(101) surface of α-cristobalite SiO2 with 4.9 Q³ silanols/nm², band of the symmetric C-H stretch of CH3 bonded to C (2 modes per cell) at the reacting site after the step O-H* + Hf(MeCp)2Me(OMe) → O-Hf(MeCp)2(OMe)* + CH4, 1.6 nm² supercell / DFT-PBEsol (remark: the product may have lower forms) / mean length of the stretching bonds 1.104 Å
(2×1) Si(001) with H termination everywhere else, band of the Ge-H stretch of GeH2 bonded to two Si (the lower in wavenumber of 2 such; one mode per cell) at the reacting site before the step Cl* + H* → HCl(g) (with one atom from each of two neighbouring top atoms that aren't dimerised (SiH-Cl and GeH-H); each site atom also has an outer H), 2.4 nm² supercell / DFT-PBEsol / mean length of the stretching bonds 1.548 Å
β-Si3N4(0001) surface terminated with 6.0 NH2 and 6.0 NH per nm², band of the N-H stretch of hydrogen-bonded NH2 bonded to Mo and Si (one mode per cell) at the reacting site after the step Mo(CO)6 → Mo(CO)5* + CO, 1.5 nm² supercell / r²SCAN+rVV10 (remark: the product may have lower forms) / mean length of the stretching bonds 1.025 Å / Cartesian force constant between the bond's two atoms (along the bond) 35.8 eV/Å² / hydrogen-bond length from H to N 2.00 Å